{"compound": "α-quartz germania", "system": "hafnium–phosphorus defect pair (Hf_{Ge}–P_{Ge}), charge 0, spin 1/2, about C1 symmetry, nucleus: O with 2 Ge at 1.73 to 1.77 Å, 1.77 Å from the atom with the most spin", "method": "r²SCAN on HSE06 geometries", "remark": "this charge is never the stable one", "¹⁷O C_Q [MHz]": -7.32, "Voronoi spin population of the atom [electrons]": 0.080}
{"compound": "4H-SiC", "space_group": "P63mc", "system": "Cl on C's site next to interstitial C, on the hexagonal site of C, net spin 1 μB at charge 0 and 0 μB at charge -1", "method": "hybrid DFT (HSE06)", "remark": "it has rearranged away from the named sites; such values missed their lab check", "structural relaxation energy of the q = 0 state from the atomic positions of the q = -1 state [eV]": 0.45, "Huang-Rhys parameter for charge state 0, from the relaxed geometry of charge state -1": 6.2, "effective harmonic phonon energy of the q = 0 potential energy curve in the 0/-1 configuration coordinate diagram [meV]": 66, "structural relaxation energy of the q = -1 state from the atomic positions of the q = 0 state [eV]": 0.35, "Huang-Rhys parameter for charge state -1, from the relaxed geometry of charge state 0": 5.0, "effective harmonic phonon energy of the q = -1 potential energy curve in the 0/-1 configuration coordinate diagram [meV]": 63}
{"compound": "OH-covered bixbyite Y₂O₃(111), bridging OH site density 3.1 per nm²", "system": "reaction O-H* + Si2Cl6 → O-Si(SiCl3)Cl2* + HCl (first ligand exchange; SiCl3 = trichlorosilyl), slab model with a 1.94 nm² lateral cell", "method": "rev-vdW-DF2//r²SCAN+rVV10", "remark": "not checked against measurements", "binding energy before reaction (negative if bound) [eV]": -2.33, "best-site reaction energy including product desorption, from separated reactants to separated products (best of the sites found) [eV]": -1.14}
{"compound": "monoclinic hafnia", "system": "tungsten–oxygen defect pair (W_{Hf}–Oᵢ), charge +1, spin 1/2, about C1 symmetry, nucleus: Hf with 8 O at 2.05 to 2.36 Å, 2.11 Å from the atom with the most spin", "method": "r²SCAN on HSE06 geometries", "remark": "this charge is never the stable one; the isotropic part lacks core polarization", "isotropic hyperfine coupling constant of ¹⁷⁷Hf [MHz]": -25.4, "dipolar ¹⁷⁷Hf hyperfine coupling constant T (A∥ = a_iso + 2T) [MHz]": -0.61}
{"compound": "perovskite SrZrO₃ supercell of 8 formula units with 1 Zr replaced by In and another 1 by Ta", "system": "minimum-energy configuration among those sampled, fully optimized, P-1 symmetry, a ≤ b ≤ c in pseudocubic notation", "method": "DFT (PBEsol)", "remark": "the same calculation in r2SCAN+rVV10 missed its lab check", "soft-mode frequency (E ∥ a) [cm-1]": 111, "soft TO mode frequency for E ∥ b [cm-1]": 95, "frequency of the soft mode polarized along c [cm-1]": 149, "proportion of the ionic dielectric response along a arising from the soft phonon": 0.14, "proportion of the ionic dielectric response along b arising from the soft phonon": 0.12, "ratio of the soft-mode dielectric strength to the ionic permittivity along c": 0.12}
{"compound": "aluminum arsenide", "system": "interstitial hydrogen (Hᵢ), spin magnetic moments of 0 and 1 μB in charge states +1 and 0, respectively", "method": "DFT (r2SCAN)", "remark": "a lower electronic state was found; one charge is never the lowest (negative U); from an extrapolated curve; such values missed their lab check", "structural relaxation energy of the q = 0 state from the atomic positions of the q = +1 state [eV]": 0.90}
{"compound": "Pca2₁ ZrO₂ with La on 6.25% and Mo on 3.12% of the cation sites", "system": "at zero stress, one Zr₂₉La₂MoO₆₄ SQS realization, spatially uniform switching, roles of polar and spacer layers exchanged", "method": "DFT (LDA)", "remark": "not checked against measurements", "polarization reversal barrier [meV per formula unit]": 25.7, "end-point energy difference of the switching path (final minus initial) at fixed dopant arrangement [meV per formula unit]": 3.1, "P_s = ΔP/2 along the c axis [μC cm⁻²]": 54.2}
{"compound": "saturated AlN(10-10) with one Al–NH₂ bond per topmost Al and one N–H bond per topmost N", "system": "band of the rock of NH2 bonded to Al (2 modes per cell) at the reacting site before the step N-H* + Hf(NEtMe)4 → N-Hf(NEtMe)3* + HNEtMe, computational cell 0.9 nm² in area", "method": "DFT (PBEsol)", "remark": "not checked against measurements; less sure, as it couples to atoms that were held; rough, from few k-points", "sum of the two in-plane components of the infrared intensity per cell [km/mol]": 350}
{"compound": "bare Cu(100)", "system": "surface Cu atom (bonded to 8 Cu, and to O of the adsorbate; 0.1 Å above the adsorbate-free surface's top heavy atom; one of 2 alike) beside intact adsorbed H2O2, coverage 0.99 per nm²", "method": "r²SCAN+rVV10", "remark": "at best metastable, as a reacted form is lower", "shortest Cu–Cu bond [Å]": 2.49, "largest bond length d(Cu–Cu) [Å]": 2.63, "Cu(surface)-O(adsorbate) bond distance [Å]": 2.19}
{"compound": "gaseous Si(CH3)2(N(CH3)2)(OC(CH3)(O))", "method": "ωB97X-D3(BJ)", "μ_tot [D]": 1.59}
{"compound": "amorphous In-Ga-Zn oxide (In:Ga:Zn = 3:2:1)", "system": "O atom (bonded to 3 In and 1 Ga at 1.83 to 2.57 Å), defect-free, quenched sample 8", "method": "DFT (r2SCAN)", "remark": "such values missed their lab check; a learned potential made the glass; the sign means little, as η is near 1", "¹⁷O C_Q [MHz]": -1.97, "asymmetry η_Q of the quadrupole coupling tensor": 0.96}
{"compound": "amorphous In-Ga-Zn oxide (In:Ga:Zn = 2:1:1)", "system": "O atom (neighbours Ga at 1.86 Å (which has 4 O), In at 2.10 Å (5 O), Zn at 2.12 Å (4 O), In at 2.53 Å (6 O)), defect-free, quenched sample 6, 1 eV broadening, energy scale calibrated to ZnO's measured peak", "method": "r²SCAN with half a core hole", "remark": "not checked against measurements; a learned potential made the glass", "oxygen K-edge photoabsorption cross section at peak 1 of 4 [Mb]": 0.90, "cross section at the 2nd of 4 maxima in the O K-edge NEXAFS [Mb]": 0.91, "σ_abs at the 3rd of 4 O K-edge peaks [Mb]": 1.06, "O K-edge NEXAFS peak height (absolute cross section, 4th of 4 peaks) [Mb]": 0.52}
{"compound": "CH2 adsorbed on Ru/Si-terminated CsCl-type RuSi(110) precovered with 8.2 CH3 per nm²", "system": "0.97 nm² cell", "method": "RPBE//rev-vdW-DF2", "remark": "the same calculation in rev-vdW-DF2 missed its lab check on clean surfaces; the surface itself rearranges", "energy of formation from CH₄(g) and H₂(g) [eV]": 2.38, "change in adsorption energy relative to the clean surface (positive = weaker binding) [eV]": 0.54}
{"compound": "the reaction MoCp(CO)2(NO)(g) + 7/2 O3(g) → Mo(s) + 4 CO2(g) + 3 CO(g) + 1/2 N2(g) + 5/2 H2O(g)", "method": "RPBE//rev-vdW-DF2", "remark": "this method missed its lab check, putting depositions too far uphill", "reaction energy from total electronic energies [eV]": -25.43, "Gibbs free energy of reaction at 200 °C and 1 bar partial pressure of each gas [eV]": -29.20, "Gibbs free energy of reaction at 300 °C and 1 bar partial pressure of each gas [eV]": -29.98, "Gibbs free energy of reaction at 400 °C and 1 bar partial pressure of each gas [eV]": -30.75}
{"compound": "surface reaction CH₃CHCH₃_ads → CH₃CHCH₂_ads + H_ads on Ti₅Si₃(0001), Si/Ti termination", "method": "r²SCAN+rVV10//rev-vdW-DF2", "remark": "the same calculation in rev-vdW-DF2 missed its lab check; run without spin, with rev-vdW-DF2's change with spin added; the program warned about an electronic state; the barrier may be too low, as DFT didn't follow the whole path", "energy barrier for the surface reaction from the adsorbed initial state [eV]": 0.87}
{"compound": "reaction Ni(CH2CHCH2)(Cp)* → Ni(CH2CHCH)(Cp)* + H* on Ni/Si-terminated NiSi(111) precovered with 2.6 H per nm²", "system": "slab area 1.16 × 10⁻¹⁴ cm² per cell", "method": "harmonic transition-state theory on rev-vdW-DF2", "remark": "this method missed its lab check on clean surfaces' barriers; the surface itself rearranges; the layer rearranges into a higher form than its reference, and a lower one may exist; may be too fast, as any rise to the separated fragments isn't counted", "log10 of the reactive sticking coefficient at 300 °C, neglecting site blocking by the layer": -3.9}
{"compound": "a-SiO₂ surface at a coverage of 4.1 OH/nm²", "system": "band of the skeletal bend at C bonded to three C and Ru (mixed with the antisymmetric Ru-C stretch of CH bonded to two C and Ru; one mode per cell) at the reacting site before the step O-H* + O-Ru(EtCp)* → (O)2Ru* + EtCpH (earlier: Ru(EtCp)(dmpd) binds at O-H and loses dmpd as Hdmpd; dmpd = 2,4-dimethylpentadienyl), computational cell 1.5 nm² in area", "method": "r²SCAN+rVV10", "remark": "one small patch, and a learned potential made the glass", "assigned motion's contribution to the vibrational band [%]": 29}
{"compound": "rutile SnO2", "space_group": "P42/mnm", "system": "N on O's site next to Zn on Sn's site, in its lowest form at each charge", "method": "hybrid DFT (HSE06)", "remark": "not checked against measurements", "lowest eigenvalue of the elastic dipole tensor in charge state +3, with the Fermi level at the VBM (positive for lattice expansion) [eV]": 2.1, "intermediate principal double-force moment of the defect (elastic dipole, positive = expansive), charge +3, Fermi level at the top of the valence band [eV]": 12.0, "maximum principal elastic dipole, charge +3, E_F − E_VBM = 0 (positive for expansion) [eV]": 19.3}
{"compound": "aluminum and hydrogen co-doped monoclinic Hf₀.₅Zr₀.₅O₂ (P21/c) with cation-site and anion-site dopant fractions of 3.12% and 1.56% respectively", "system": "0 GPa, Zr₁₆Hf₁₅AlO₆₃H quasirandom supercell, single configuration", "method": "hybrid DFT (HSE06)", "remark": "not checked against measurements", "average high-frequency dielectric constant ε_∞": 4.36}
{"compound": "amorphous indium gallium zinc oxide with an atomic ratio of In:Ga:Zn = 1:3:2", "system": "O atom (neighbours Ga at 1.82 Å (which has 4 O), Zn at 1.91 Å (4 O), Zn at 1.94 Å (4 O); 2.64 Å from the defect) at interstitial H (charge -1; as H on metal; nearest metals Zn at 1.6 Å, Ga at 1.9 Å, Ga at 2.7 Å, Zn at 2.7 Å and Zn at 3.6 Å)", "method": "LAK on r²SCAN geometries", "remark": "such values missed their lab check; a learned potential made the glass; usually not the lowest form at this charge", "¹⁷O C_Q [MHz]": 4.77, "asymmetry η_Q of the quadrupole coupling tensor": 0.82}
{"compound": "O at an interstitial site in amorphous Ga-Zn oxide (Ga:Zn = 2:1 at. ratio)", "system": "E_F at the CBM, referenced to ½O₂", "method": "DFT (r2SCAN)", "remark": "a learned potential made the glass; not checked against measurements, and a related check on crystals missed", "σ of the defect formation energy E^f over all sampled sites for q = 0 [eV]": 0.15, "σ of the defect formation energy E^f over all sampled sites for q = -2 [eV]": 0.41}
{"compound": "rhombohedral LAO", "system": "aluminum-site vacancy (V_{Al}), spin magnetic moments of 0 and 1 μB in charge states -1 and -2, respectively", "method": "DFT (r2SCAN)", "remark": "one charge is never the lowest (negative U); the spin is unsure", "mass-weighted atomic displacement between the relaxed -1 and -2 charge states [amu^½ Å]": 7.16, "largest atomic displacement between the -1 and -2 charge states [Å]": 1.03}
{"compound": "diffusion of subsurface N toward the Al/Ni-terminated NiAl(110) surface", "system": "surface coverage of 5.7 N atoms per nm², 4 per supercell, most weakly adsorbed atom going from its most favorable site no deeper than 2.15 Å to its most favorable surface site, the rest left on the surface", "method": "rev-vdW-DF2", "remark": "not checked against measurements", "E_a (overall, without ZPE) [eV]": 0.97, "zero-point vibrational energy (ZPVE) correction to the barrier height [eV]": -0.02, "rate prefactor ν at 300 °C [s⁻¹]": 7.4e+12}
{"compound": "gas-phase dissociative ionization e⁻ + Co(CO)(NO)(PMe3) → Co(NO)(PMe3) + CO⁺ + 2 e⁻", "method": "PBE0-D3(BJ)//ωB97X-D3(BJ)", "remark": "not checked against measurements", "thermochemical onset at 0 K [eV]": 15.64}